Computed values

* Mg5S9SbZn3 (space group P1), far configuration: HSE (remark: doubtful: the cell, or its vacuum, may be too small for this result) interaction energy of the pair (negative for attraction) -0.087 eV
* Cu2InAlTe4 (space group I-4), (100) surface, 12.2 Å film: HSE surface energy 0.58 J/m2